Calculated properties

r2SCAN molecular dynamics run on H/Mo(110) at a coverage of 28.6 atoms/nm², recoil ejection of MoH2 from the surface, MoH₂ given a 6.639 eV kick as a whole normal to and out of the surface, 6 Mo-Mo and 5 Mo-H bonds to the surface, Mo lying 1.59 Å below the top atom, 0.84 nm² lateral cell, 0 K, one MD run finished: ejection angle from the surface normal as the MoH₄ clears the surface = 20 degrees, parallel kinetic energy E_∥ of MoH₄ on clearing the surface = 0.06 eV, internal (rotational + vibrational) kinetic energy of the ejected MoH₄ as it comes clear = 0.10 eV, E_k(slab) when the MoH₄ gets clear of the surface = 0.69 eV, greatest atomic displacement in the substrate at the instant the recoiling MoH₄ escapes = 1.47 angstrom
r2SCAN molecular dynamics run on (1̄11) surface of monoclinic HfO₂, originally clean, then Br-substituted (O replaced by 2 Br, 3.1 per nm²), recoil ejection of HfBr from the surface, one trajectory at a recoil energy of 27.44 eV, collective outward-normal kick to HfBr including bridging ligands, 4 Hf-O, 1 Hf-Br and 1 Br-Hf surface bonds, Hf 2.50 Å below the highest atom, 1.31 nm² cell, 0 K finished: ejection angle from the surface normal as the HfBrO₂ clears the surface = 27 degrees, parallel kinetic energy E_∥ of HfBrO₂ on clearing the surface = 0.92 eV, internal (rotational + vibrational) kinetic energy of the ejected HfBrO₂ as it comes clear = 2.43 eV, E_k(slab) when the HfBrO₂ gets clear of the surface = 3.49 eV, greatest atomic displacement in the substrate at the instant the recoiling HfBrO₂ escapes = 0.73 angstrom
r2SCAN molecular dynamics run on H-terminated Si(111) (one H per surface Si) after addition of 2.6 HF per nm², recoil ejection of F from the surface, one trajectory with 4.881 eV imparted along the outward normal to the topmost atom, F, held to the surface by 1 F-Si bond, 1.15 nm² surface cell at 0 K finished: ejection angle from the surface normal as the F₃Si clears the surface = 44 degrees, parallel kinetic energy E_∥ of F₃Si on clearing the surface = 0.21 eV, internal (rotational + vibrational) kinetic energy of the ejected F₃Si as it comes clear = 0.61 eV, E_k(slab) when the F₃Si gets clear of the surface = 0.21 eV, greatest atomic displacement in the substrate at the instant the recoiling F₃Si escapes = 2.30 angstrom